First-principles data

We ran HISS on C10H6B2F4N4 [C2/m] (remark: doubtful) and found that its directional harmonic mean hole mass ⟨1/m$_{h}$*⟩⁻¹ is 2.216 m0.
When CdI2-type SiS$_{2}$ [P$\bar{3}$m1] is calculated with r2SCAN+D3(BJ), the directional harmonic mean hole mass ⟨1/m$_{h}$*⟩⁻¹ is 0.496 m0.
We ran GGA-PBEsol on ordered Ga$_{0.375}$Al$_{0.625}$P$_{0.125}$As$_{0.875}$ [R3m] (pressurized to 1.5 GPa) and found that its directional harmonic mean hole mass ⟨1/m$_{h}$*⟩⁻¹ is 0.216 m0.
We ran DFT-LDA on ordered Rb$_{0.5}$K$_{0.5}$CuC$_{2}$ [P$\bar{4}$m2] (remark: doubtful) and found that its directional harmonic mean hole mass ⟨1/m$_{h}$*⟩⁻¹ is 1.184 m0.
We ran r2SCAN meta-GGA on CoPTe [P213] and found that its directional harmonic mean hole mass ⟨1/m$_{h}$*⟩⁻¹ is 0.335 m0, its Hill shear modulus is 105.4 GPa, its Young's modulus (Voigt–Reuss–Hill average) is 242.7 GPa, its c$_{44}$ is 88.71 GPa and its aggregate shear-wave velocity V$_{S}$ is 3.801 km s⁻¹.
We ran r2SCAN meta-GGA on NaLaAg2Cl6 [R3] (at 6 GPa) (remark: doubtful) and found that its directional harmonic mean hole mass ⟨1/m$_{h}$*⟩⁻¹ is 1.165 m0.
We ran HSE06 hybrid DFT on ordered Cs$_{0.5}$Na$_{0.5}$Te$_{0.5}$Se$_{0.5}$ [P3m1] (remark: doubtful: two programs disagree under PBEsol) and found that its directional harmonic mean hole mass ⟨1/m$_{h}$*⟩⁻¹ is 1.540 m0.
When TlInCdGeS4 [I222] is calculated with r2SCAN meta-GGA, the directional harmonic mean hole mass ⟨1/m$_{h}$*⟩⁻¹ is 0.676 m0.
When Ag$_{3}$NbO$_{4}$ [I$\bar{4}$2m] is calculated with MS1, the directional harmonic mean hole mass ⟨1/m$_{h}$*⟩⁻¹ is 1.789 m0.
We ran r2SCAN meta-GGA on RbAlAsH [P6$_{3}$mc] (lattice fixed to that of RbAlPH) and found that its directional harmonic mean hole mass ⟨1/m$_{h}$*⟩⁻¹ is 0.363 m0, its Hill shear modulus is 27.09 GPa, its Young's modulus (Voigt–Reuss–Hill average) is 68.68 GPa, its c$_{11}$ is 97.96 GPa and its c$_{12}$ is 45.34 GPa.
When KLaSn$_{2}$O$_{6}$ [I$\bar{4}$2m] ((001)-plane biaxial strain: -1%) is calculated with GGA-PBEsol (remark: doubtful), the directional harmonic mean hole mass ⟨1/m$_{h}$*⟩⁻¹ is 1.394 m0.
We ran WC on NbCoSi [F$\bar{4}$3m] and found that its directional harmonic mean hole mass ⟨1/m$_{h}$*⟩⁻¹ is 0.539 m0.
We ran GGA-PBEsol on β-Lu$_{2}$Si$_{2}$O$_{7}$ (pressurized to 3 GPa) and found that its directional harmonic mean hole mass ⟨1/m$_{h}$*⟩⁻¹ is 2.626 m0.
When CsRbSnF$_{6}$ [P312] is calculated with TASK (remark: doubtful), the directional harmonic mean hole mass ⟨1/m$_{h}$*⟩⁻¹ is 5.467 m0.
When KCa2BiO5 [Immm] is calculated with mBJ (remark: doubtful), the directional harmonic mean hole mass ⟨1/m$_{h}$*⟩⁻¹ is 2.977 m0.
We ran AM05 on CaBi$_{2}$TiO$_{6}$ [R3] (pressurized to 8 GPa) (remark: doubtful) and found that its directional harmonic mean hole mass ⟨1/m$_{h}$*⟩⁻¹ is 1.851 m0.
When X2 phase Y$_{2}$SiO$_{5}$ ((001)-plane biaxial strain: -1%) is calculated with r2SCAN meta-GGA (remark: doubtful), the directional harmonic mean hole mass ⟨1/m$_{h}$*⟩⁻¹ is 2.119 m0.
When monoclinic Ga$_{2}$S$_{3}$ [Cc] is calculated with r2SCAN meta-GGA (remark: doubtful), the directional harmonic mean hole mass ⟨1/m$_{h}$*⟩⁻¹ is 0.883 m0.
When GaCl$_{2}$ [Cm] is calculated with optB88-vdW, the directional harmonic mean hole mass ⟨1/m$_{h}$*⟩⁻¹ is 1.041 m0.
We ran r2SCAN meta-GGA on Li$_{2}$SiTe$_{3}$ [Imm2] and found that its directional harmonic mean hole mass ⟨1/m$_{h}$*⟩⁻¹ is 0.722 m0.
We ran LMBJ on ordered ZnS$_{0.25}$Se$_{0.75}$ [Amm2] (-1.5% uniaxial deformation along [010]) and found that its directional harmonic mean hole mass ⟨1/m$_{h}$*⟩⁻¹ is 0.430 m0.
When BaSr$_{2}$MgTe$_{4}$ [P$\bar{1}$] is calculated with GGA-PBEsol, the directional harmonic mean hole mass ⟨1/m$_{h}$*⟩⁻¹ is 0.311 m0 and the total energy with respect to the P2/m configuration with 46% unlike-atom pairs is -19.59 meV/atom.
We ran DFT-LDA on NaBiTi2O6 [R3] (+1.2% biaxial strain in the (0001) plane) (remark: doubtful) and found that its directional harmonic mean hole mass ⟨1/m$_{h}$*⟩⁻¹ is 4.636 m0.
We ran DFT-LDA on a sheet of PbFI (remark: doubtful) and found that its directional harmonic mean hole mass ⟨1/m$_{h}$*⟩⁻¹ is 0.439 m0.
When BeHgSiSe$_{4}$ [I$\bar{4}$] is calculated with MN15-L, the directional harmonic mean hole mass ⟨1/m$_{h}$*⟩⁻¹ is 0.909 m0.
When Ge2SnTiO6 [Fm-3m] is calculated with GGA-PBEsol (remark: doubtful), the directional harmonic mean hole mass ⟨1/m$_{h}$*⟩⁻¹ is 1.363 m0.
We ran optB88-vdW on C$_{8}$H$_{6}$Se$_{2}$ [P2$_{1}$/c] and found that its directional harmonic mean hole mass ⟨1/m$_{h}$*⟩⁻¹ is 2.999 m0.
We ran GGA-PBEsol on Sr$_{2}$Al$_{2}$O$_{5}$ [P4/mmm] (remark: doubtful) and found that its directional harmonic mean hole mass ⟨1/m$_{h}$*⟩⁻¹ is 0.946 m0.
When SnPt2S3Se3 [P3m1] (-2.4% biaxial strain in the (0001) plane) is calculated with EV93, the directional harmonic mean hole mass ⟨1/m$_{h}$*⟩⁻¹ is 0.590 m0.
We ran r2SCAN meta-GGA on KZn4As3 [P4/mmm, tetragonal] and found that its directional harmonic mean hole mass ⟨1/m$_{h}$*⟩⁻¹ is 0.540 m0.
When ScB$_{4}$N$_{5}$ [I$\bar{4}$] is calculated with r2SCAN meta-GGA, the directional harmonic mean hole mass ⟨1/m$_{h}$*⟩⁻¹ is 1.578 m0.
When HfV$_{2}$WO$_{10}$ [P4] (pressurized to 10 GPa) is calculated with r2SCAN meta-GGA (remark: doubtful), the directional harmonic mean hole mass ⟨1/m$_{h}$*⟩⁻¹ is 0.568 m0.